Calculated properties

- alpha-quartz GeO2 (P3121), vacancy of O next to interstitial H, charge -1, C2 symmetry: RPBE at r²SCAN's lattice (remark: the structure may be metastable in r2SCAN) bond length H-O (at the defect) 0.975 Å, distance H···O (to the nearest acceptor that the defect's H faces) 2.078 Å
- HfO2 (No. 29), pair made of the H interstitial and a Sr dopant on a Hf site, q = -1, point group C1: DFT (r2SCAN) (remark: the structure may be metastable in r2SCAN) bond length H-O (at the defect) 0.971 Å, distance H···O (to the nearest acceptor that the defect's H faces) 2.079 Å, net spin moment 0 μB
- tetragonal O3SrTi, pair made of the H interstitial and the Ti vacancy, charge state -3, C1 symmetry, close to Cs: DFT (r2SCAN) (remark: the perfect host has unstable modes in r2SCAN) bond length H-O (at the defect) 0.972 Å, distance H···O (to the nearest acceptor that the defect's H faces) 2.171 Å, net spin moment 0 μB
- θ-Al2O3 (No. 12), H interstitial, Cs-symmetric defect, net charge +1: PBEsol at r²SCAN's lattice bond length H-O (at the defect) 0.992 Å, distance H···O (to the nearest acceptor that the defect's H faces) 2.117 Å
- cubic O3Y2, pair made of the H interstitial and a Si dopant on an Y site, q = +2, point group C1: PBEsol at r²SCAN's lattice bond length H-O (at the defect) 1.011 Å, distance H···O (to the nearest acceptor that the defect's H faces) 1.686 Å, mean distance from Si to 4 O neighbours (for the defect's Si) 1.698 Å
- cubic O3Sc2 (No. 206), pair made of the H interstitial and the Sc vacancy, q = 0, point group C1: DFT (r2SCAN) bond length H-O (at the defect) 0.981 Å, distance H···O (to the nearest acceptor that the defect's H faces) 1.977 Å, bond length O-O (at the defect) 1.504 Å, net spin moment 0 μB